Computed values

Calculations on a Ga atom (bonded to 6 O at 1.86 to 2.21 Å) in amorphous Ga2O3 (undefected host, quenched structure no. 5) with r2SCAN meta-GGA (remark: such values missed their lab check; a learned potential made the glass) yield a ⁷¹Ga NMR quadrupolar coupling parameter C_Q of -17.9 MHz and an EFG asymmetry parameter η of 0.71.
With HSE06 on r2SCAN geometries, we obtain for a Ga atom (bonded to 4 O at 1.82 to 1.92 Å) (the highest in coupling of 3 such) in amorphous Ga-Zn-O with Ga:Zn = 5:1 (undefected host, quenched structure no. 6) (remark: such values missed their lab check; a learned potential made the glass) a ⁷¹Ga NMR quadrupolar coupling parameter C_Q of 15.4 MHz.
Calculations on a Ga atom (neighbours O at 1.82, 1.86, 1.88 and 1.97 Å; nearest metal Ga at 2.75 Å; 2.55 Å from the defect) at an O vacancy (charge +2; the missing O was bonded to 1 In and 2 Ga; nearest metals Ga at 2.4 Å, Ga at 2.6 Å, In at 2.6 Å, In at 3.0 Å and Ga at 3.1 Å) in amorphous In-Ga-O with In:Ga = 1:5 with HSE06 on r2SCAN geometries (remark: such values missed their lab check; a learned potential made the glass; includes a lasting rearrangement of the glass; the sign means little, as η is near 1) yield a ⁷¹Ga NMR quadrupolar coupling parameter C_Q of 27.3 MHz and an EFG asymmetry parameter η of 0.94.
With LAK on r2SCAN geometries, we obtain for a Ga atom (bonded to 5 O; 3.05 Å from the defect) at interstitial H (charge -1; as a hydroxyl; nearest metals Zn at 2.3 Å, In at 2.5 Å, Zn at 2.5 Å, In at 2.7 Å and In at 3.0 Å) in amorphous phase of In-Ga-Zn-O with 3:1:1 cation stoichiometry (remark: such values missed their lab check; a learned potential made the glass; metals trap two of the electrons, and in HSE06 such forms are almost never as stable as charge +1) a ⁷¹Ga NMR quadrupolar coupling parameter C_Q of -29.1 MHz.
With HSE06 on r2SCAN geometries, we obtain for a Ga atom (bonded to 4 O; to 5 O without the defect; 3.10 Å from the defect) at interstitial H (charge -1; as a hydroxyl; nearest metals Ga at 2.4 Å, Ga at 2.7 Å, In at 2.8 Å, In at 3.0 Å and Ga at 3.1 Å) in amorphous phase of In-Ga-Zn-O with 1:4:1 cation stoichiometry (remark: such values missed their lab check; a learned potential made the glass; metals trap two of the electrons, and in HSE06 such forms are almost never as stable as charge +1) a ⁷¹Ga NMR quadrupolar coupling parameter C_Q of 15.9 MHz.
Calculations on a Ga atom (bonded to 4 O; 3.84 Å from the defect) at an O vacancy (charge +2; the missing O was bonded to 1 Ga and 3 Zn; nearest metals Zn at 2.3 Å, Zn at 2.8 Å, Zn at 3.3 Å, Zn at 3.3 Å and Zn at 3.6 Å) in amorphous Ga-Zn-O with Ga:Zn = 1:2 with LAK on r2SCAN geometries (remark: such values missed their lab check; a learned potential made the glass; includes a lasting rearrangement of the glass) yield a ⁷¹Ga NMR quadrupolar coupling parameter C_Q of 12.6 MHz.
Calculations on a Ga atom (bonded to 5 O; 3.19 Å from the defect) at interstitial H (charge -1; as H on metal; nearest metals Ga at 1.5 Å, Zn at 2.3 Å, Ga at 3.1 Å, Ga at 3.2 Å and Ga at 3.2 Å) in amorphous phase of In-Ga-Zn-O with 1:2:1 cation stoichiometry with LAK on r2SCAN geometries (remark: such values missed their lab check; a learned potential made the glass; usually not the lowest form at this charge; the sign means little, as η is near 1) yield a ⁷¹Ga NMR quadrupolar coupling parameter C_Q of -10.0 MHz.
With r2SCAN meta-GGA, we obtain for a Ga atom (bonded to 5 O; 3.44 Å from the defect) at an O vacancy with one H 2.3 Å away (charge -1; as H on metal; the missing O was bonded to 2 In and 2 Zn; the metals nearest to the vacant site are Zn at 1.6 Å, In at 1.8 Å, Zn at 1.9 Å, In at 2.3 Å and Ga at 3.4 Å) in amorphous InGaZnO4 quenched at 270 K/ps (remark: such values missed their lab check; a learned potential made the glass; it may ionize in a larger cell; metals trap two of the electrons, and in HSE06 such forms are almost never as stable as charge +1) a ⁷¹Ga NMR quadrupolar coupling parameter C_Q of 23.2 MHz and an EFG asymmetry parameter η of 0.67.
With r2SCAN meta-GGA, we obtain for a Ga atom (bonded to 4 O at 1.84 to 1.90 Å) (the higher in coupling of 2 such) in amorphous In-Ga-Zn oxide (In:Ga:Zn = 2:3:1) (defect-free, quenched sample 6) (remark: such values missed their lab check; a learned potential made the glass) a ⁷¹Ga NMR quadrupolar coupling parameter C_Q of 14.0 MHz and an EFG asymmetry parameter η of 0.42.
Calculations on a Ga atom (bonded to 5 O; 2.56 Å from the defect) at an O vacancy with two H 2.1 and 4.1 Å away (charge +2; as one H on metal and a hydroxyl; the missing O was bonded to 1 In and 2 Ga; the metals nearest to the vacant site are Ga at 2.4 Å, In at 2.5 Å, Ga at 2.6 Å, In at 3.2 Å and In at 3.3 Å) in amorphous phase of In-Ga-Zn-O with 3:2:1 cation stoichiometry with r2SCAN meta-GGA (remark: such values missed their lab check; a learned potential made the glass) yield a ⁷¹Ga NMR quadrupolar coupling parameter C_Q of 11.6 MHz and an EFG asymmetry parameter η of 0.67.
Calculations on a Ga atom (with a share of the trapped electrons; neighbours O at 1.86, 1.88 and 1.90 Å; nearest metal Zn at 2.45 Å; 1.64 Å from the defect) at an O vacancy (charge 0; the missing O was bonded to 1 Ga and 3 Zn; nearest metals Zn at 1.5 Å, Ga at 1.6 Å, Zn at 2.0 Å, Zn at 2.7 Å and Zn at 3.5 Å) in amorphous In-Ga-Zn oxide (In:Ga:Zn = 1:3:6) with LAK on r2SCAN geometries (remark: such values missed their lab check; a learned potential made the glass) yield a ⁷¹Ga NMR quadrupolar coupling parameter C_Q of 14.9 MHz and an EFG asymmetry parameter η of 0.43.
With r2SCAN meta-GGA, we obtain for a Ga atom (bonded to 5 O at 1.83 to 1.98 Å) in amorphous In-Ga-O with In:Ga = 1:1 (undefected host, quenched structure no. 6) (remark: such values missed their lab check; a learned potential made the glass) a ⁷¹Ga NMR quadrupolar coupling parameter C_Q of 28.0 MHz and an EFG asymmetry parameter η of 0.60.
Calculations on a Ga atom (bonded to 5 O; 3.17 Å from the defect) at interstitial H (charge -1; as H on metal; nearest metals Ga at 1.5 Å, Zn at 2.2 Å, Ga at 2.7 Å, Ga at 3.2 Å and Zn at 3.7 Å) in amorphous Ga-Zn-O with Ga:Zn = 2:1 with LAK on r2SCAN geometries (remark: such values missed their lab check; a learned potential made the glass; usually not the lowest form at this charge) yield a ⁷¹Ga NMR quadrupolar coupling parameter C_Q of -14.6 MHz.
Calculations on a Ga atom (bonded to 4 O; 2.83 Å from the defect) at an O vacancy with one H 3.4 Å away (charge +1; as H on metal; the missing O was bonded to 1 In and 3 Ga; the metals nearest to the vacant site are Ga at 1.8 Å, Ga at 2.0 Å, Ga at 2.2 Å, In at 2.7 Å and Ga at 3.3 Å) in amorphous In-Ga-O with In:Ga = 1:2 with r2SCAN meta-GGA (remark: such values missed their lab check; a learned potential made the glass) yield a ⁷¹Ga NMR quadrupolar coupling parameter C_Q of 29.4 MHz and an EFG asymmetry parameter η of 0.48.
With HSE06 on r2SCAN geometries, we obtain for a Ga atom (bonded to 5 O at 1.82 to 2.28 Å) in amorphous Ga-Zn-O with Ga:Zn = 1:1 (undefected host, quenched structure no. 3) (remark: such values missed their lab check; a learned potential made the glass) a ⁷¹Ga NMR quadrupolar coupling parameter C_Q of -30.6 MHz.
With LAK on r2SCAN geometries, we obtain for a Ga atom (bonded to 4 O; 3.84 Å from the defect) at two interstitial H from a split H2 (charge 0; as one H on metal and a hydroxyl; the metals nearest to either H are In at 1.9 Å, Zn at 2.4 Å, Zn at 2.4 Å, Zn at 2.5 Å and Zn at 2.5 Å) in amorphous In-Ga-Zn oxide (In:Ga:Zn = 2:1:2) (remark: such values missed their lab check; a learned potential made the glass) a ⁷¹Ga NMR quadrupolar coupling parameter C_Q of -15.9 MHz.
Calculations on a Ga atom (bonded to 4 O; 3.82 Å from the defect) at an O vacancy (charge 0; the missing O was bonded to 1 In and 2 Zn; nearest metals Zn at 1.2 Å, In at 1.8 Å, Zn at 2.5 Å, Zn at 3.3 Å and Zn at 3.3 Å) in amorphous phase of In-Ga-Zn-O with 2:1:3 cation stoichiometry with r2SCAN meta-GGA (remark: such values missed their lab check; a learned potential made the glass) yield a ⁷¹Ga NMR quadrupolar coupling parameter C_Q of -12.6 MHz and an EFG asymmetry parameter η of 0.56.
With r2SCAN meta-GGA, we obtain for a Ga atom (bonded to 4 O; 3.22 Å from the defect) at an O vacancy with one H 2.4 Å away (charge -1; as H on metal; the missing O was bonded to 4 Zn; the metals nearest to the vacant site are Zn at 1.6 Å, Zn at 1.6 Å, Zn at 1.8 Å, Zn at 2.3 Å and Zn at 3.2 Å) in amorphous Ga-Zn-O with Ga:Zn = 1:5 (remark: such values missed their lab check; a learned potential made the glass; the structure isn't a minimum in HSE06; it may ionize in a larger cell; metals trap two of the electrons, and in HSE06 such forms are almost never as stable as charge +1) a ⁷¹Ga NMR quadrupolar coupling parameter C_Q of -14.6 MHz and an EFG asymmetry parameter η of 0.13.
With HSE06 on r2SCAN geometries, we obtain for a Ga atom (bonded to 4 O; 3.81 Å from the defect) at an O vacancy (charge +2; the missing O was bonded to 1 Ga and 2 Zn; nearest metals Zn at 2.1 Å, Zn at 2.3 Å, Ga at 2.9 Å, Zn at 3.1 Å and Zn at 3.2 Å) in amorphous phase of In-Ga-Zn-O with 1:1:4 cation stoichiometry (remark: such values missed their lab check; a learned potential made the glass) a ⁷¹Ga NMR quadrupolar coupling parameter C_Q of -13.5 MHz.